DFT results

CCSD(T)//PBE0-D3(BJ) run on gas-phase reaction ZrCl(OH)3 → Zr(OH)3 + Cl (remark: not checked against measurements) finished: bond dissociation enthalpy at 298 K = 489.9 kJ/mol
HSE06 (relaxed in HSE06) run on N_O in amorphous In-Ga-Zn-O (In:Ga:Zn = 1:1:4), at an O site originally bonded to Zn at 1.91 Å, Zn at 1.95 Å, Zn at 1.96 Å, In at 2.18 Å (remark: a learned potential made the glass; not checked against measurements, and a related check on crystals missed; one site in one model) finished: transition level below conduction band (+1/0) = 1.10 eV, transition level below conduction band (0/-1) = 0.58 eV, transition level above valence band (+1/-1) = 1.60 eV, transition level above valence band (+1/0) = 1.33 eV, transition level above valence band (0/-1) = 1.86 eV
r2SCAN-D4//ωB97X-D3(BJ) run on gaseous Fe(CO)(NO)2, name: carbonyldinitrosyliron (remark: not checked against measurements) finished: vertical ionization energy = 8.03 eV, adiabatic ionization energy = 7.79 eV, vertical electron affinity = 1.55 eV, adiabatic electron affinity = 1.76 eV, anion vertical detachment energy = 1.75 eV
LC-ωPBE-D3(BJ)/SMD//B3LYP-D4 with no outer waters run on aqueous conversion of [Ti(SO4)2(H2O)4] (pentagonal bipyramidal, singlet, ligand bound by 3 sulfuryl O) to [Ti(HSO4)2(OH)2(H2O)2] (octahedral, singlet, ligand bound by 2 sulfuryl O, protonated at sulfuryl O ×2), balanced by liquid water; ligand, in any protonation state: sulfate (remark: not checked against measurements) finished: standard Gibbs energy change at 25 °C = -6.7 kJ/mol